DFT results

formula  symmetry  system  method  remark  result
C10H6Se2  P-1  -  rVV10  doubtful: the cell isn't fully relaxed  calculated smallest direct gap 2.168 eV
monoclinic WAlO<sub>4</sub>  C2/m, no. 12  +2.4% (001) biaxial strain  DFT-HSE06  -  calculated smallest direct gap 2.374 eV; energy relative to the unstrained cell 15.14 meV/atom; mean in-plane stress, positive in tension 10.35 GPa
trigonal HgZn<sub>3</sub>S<sub>4</sub>  P3m1, no. 156  +2% (0001) biaxial strain  evGW0@r2SCAN  -  calculated smallest direct gap 2.060 eV
hexagonal KSnSb  P6<sub>3</sub>mc, no. 186  -  GW (G0W0@PBE)  -  calculated smallest direct gap 0.438 eV